Computed values

Task: estimate the GGA-PBEsol result for χ-Co₃W (+0.8% biaxial strain parallel to (101̄0)).
Answer: net moment 0.20 μB per atom